Simulation summary

* Ag$_2$Zn$_2$F$_7$ in P-1: r²SCAN elastic constant C$_{24}$ -7.0 GPa, elastic constant C$_{25}$ 9.5 GPa, elastic constant C$_{26}$ -20.6 GPa, elastic constant C$_{34}$ -1.4 GPa, elastic constant C$_{35}$ 3.9 GPa, elastic constant C$_{36}$ -17.1 GPa